Calculated properties

compound & method & remark & result \\
\hline
hexagonal Nb₄AlC₃(0001) on top of bcc W(110) & r2SCAN+rVV10 & - & ideal work of separation 5.26 J m⁻²; shortest distance across the interface 2.67 Å; contact potential across the interface -0.388 eV \\
C15 YRh₂(110) on top of β-Ba₂TiO₄(101̄) & r2SCAN+rVV10 & this method failed a lab check: work of separation & ideal work of separation 1.66 J m⁻² \\
A-type Nd₂O₃(0001) on top of cubic SrTiO₃(100) & r2SCAN+rVV10 & - & ideal work of separation 1.51 J m⁻²; shortest distance across the interface 1.88 Å; dipole potential step across the interface -0.349 eV \\
tetragonal Hf₂Si(001) on top of α-V₃S(110) & r2SCAN+rVV10 & - & ideal work of separation 3.42 J m⁻²; shortest distance across the interface 2.57 Å; contact potential across the interface 0.669 eV \\
MAX-phase Ti₂AlN(0001) on top of hexagonal CdSe(0001)B, lattice match 2 & r2SCAN+rVV10 & this method failed a lab check: work of separation & ideal work of separation 3.28 J m⁻² \\
fcc Cu(100) on top of tetragonal Ir₃Si(001) & r2SCAN+rVV10 & - & ideal work of separation 4.83 J m⁻²; shortest distance across the interface 2.49 Å; contact potential across the interface -0.838 eV \\
bcc Na(110) on top of tetragonal FePt(101) & r2SCAN+rVV10 & - & ideal work of separation 1.54 J m⁻²; shortest distance across the interface 2.85 Å; contact potential across the interface -1.95 eV \\
tetragonal Zr₃Ge(110) on top of rhombohedral B₁₃C₂(011̄2) & r2SCAN+rVV10 & - & ideal work of separation 5.09 J m⁻²; shortest distance across the interface 2.23 Å; contact potential across the interface -1.54 eV \\
hexagonal V₂AlC(0001) on top of tetragonal Cu₂CdSiTe₄(001) & r2SCAN+rVV10 & this method failed a lab check: work of separation & ideal work of separation 2.59 J m⁻² \\
hexagonal C(0001) on top of TiO₂(101) [I4₁/amd] & r2SCAN+rVV10 & this method failed a lab check: work of separation & ideal work of separation 0.329 J m⁻² \\
cubic LaNi₂(111) on top of cubic TiC(100) & r2SCAN+rVV10 & - & ideal work of separation 2.39 J m⁻²; shortest distance across the interface 1.89 Å; contact potential across the interface -1.56 eV \\
hexagonal NiSb(101̄1) on top of cubic ErNiSb(110) & r2SCAN+rVV10 & this method failed a lab check: work of separation & ideal work of separation 2.07 J m⁻² \\
cubic PbTe(110) on top of perovskite GdScO₃(001) & r2SCAN+rVV10 & - & ideal work of separation 0.674 J m⁻²; shortest distance across the interface 2.33 Å; dipole potential step across the interface 0.643 eV \\
cubic BeS(110) on top of tetragonal BaTe₂(100), lattice match 2 & r2SCAN+rVV10 & - & ideal work of separation 0.331 J m⁻²; shortest distance across the interface 2.53 Å; dipole potential step across the interface -0.282 eV \\
perovskite NdScO₃(001) on top of tetragonal AlGaAs₂(112) [zincblende (110)], lattice match 4 & r2SCAN+rVV10 & - & ideal work of separation 1.72 J m⁻²; shortest distance across the interface 1.77 Å; dipole potential step across the interface -1.84 eV \\
monoclinic YNbO₄(221̄) on top of fluorite CaF₂(111) & r2SCAN+rVV10 & - & ideal work of separation 1.37 J m⁻²; shortest distance across the interface 2.16 Å; dipole potential step across the interface -0.0220 eV \\
hexagonal Hf₅Ge₃(101̄0) on top of α-CdP₂(100) & r2SCAN+rVV10 & this method failed a lab check: work of separation & ideal work of separation 2.29 J m⁻² \\
I41/a BaMoO4(001) on Fd-3m Si(100) & r2SCAN+rVV10 & - & ideal work of separation 1.01 J m⁻²; shortest distance across the interface 1.75 Å; dipole potential step across the interface -1.71 eV \\
TiO2-terminated cubic perovskite-structured BaTiO₃(001) covered by Pb(111) & r2SCAN+rVV10 & this method failed a lab check: a work of adhesion's change between two substrates & ideal work of separation 0.630 J m⁻²; Wad (capped at 2γ_metal) 0.626 J m⁻²; wetting angle θ 69.8 deg \\
L10 MnPt(001) on top of L21 Co₂FeAl(100) & r2SCAN+rVV10 & - & ideal work of separation 4.99 J m⁻²; shortest distance across the interface 2.50 Å \\
rock-salt NdSb(100) on top of hexagonal Hf(0001), lattice match 2 & r2SCAN+rVV10 & - & ideal work of separation 2.13 J m⁻²; shortest distance across the interface 2.83 Å; contact potential across the interface -0.639 eV \\
orthorhombic Ru₄Si₃(001) on top of rhombohedral Sb(011̄5) & r2SCAN+rVV10 & - & ideal work of separation 1.64 J m⁻²; shortest distance across the interface 2.57 Å; contact potential across the interface 0.401 eV \\
antifluorite Rh₂P(100) on top of B₂₇-TiB(001) & r2SCAN+rVV10 & - & ideal work of separation 5.33 J m⁻²; shortest distance across the interface 2.13 Å; contact potential across the interface 1.07 eV \\
cubic V₃Si(110) on top of anti-ThCr2Si2-type Gd₂BiO₂(001) & r2SCAN+rVV10 & - & ideal work of separation 3.56 J m⁻²; shortest distance across the interface 2.72 Å; contact potential across the interface -1.10 eV \\
cubic RuSi(110) on top of cubic NaF(100), lattice match 2 & r2SCAN+rVV10 & - & ideal work of separation 0.446 J m⁻²; shortest distance across the interface 1.71 Å; dipole potential step across the interface 2.24 eV \\
cubic MgTe₂(100) on top of cubic CaTe(100) & r2SCAN+rVV10 & - & ideal work of separation 0.316 J m⁻²; shortest distance across the interface 3.19 Å; dipole potential step across the interface 0.524 eV \\
Cmcm KCuO2(010) on P-3m1 La2O3(0001) & r2SCAN+rVV10 & - & ideal work of separation 0.203 J m⁻²; shortest distance across the interface 2.69 Å; dipole potential step across the interface -0.896 eV \\
bcc Li(110) on top of bcc Cr(110) & r2SCAN+rVV10 & - & ideal work of separation 2.37 J m⁻²; shortest distance across the interface 2.78 Å; contact potential across the interface -1.43 eV \\
tetragonal RbAgO(101) on top of orthorhombic ScAlN₂(100) [wurtzite (11-20)] & r2SCAN+rVV10 & - & ideal work of separation 0.912 J m⁻²; shortest distance across the interface 1.78 Å; dipole potential step across the interface -2.34 eV \\
fcc Au(110) on top of orthorhombic Al₂TiO₅(010) & r2SCAN+rVV10 & this method failed a lab check: work of separation & ideal work of separation 0.727 J m⁻² \\
double-layer NbNi₂Te₃ & r2SCAN+rVV10 & this method failed a lab check: work of separation & W_sep 0.356 J m⁻² \\
Fm-3m Ag(100) on Fm-3m NaCl(100) & r2SCAN+rVV10 & this method failed a lab check: work of separation & ideal work of separation 0.383 J m⁻² \\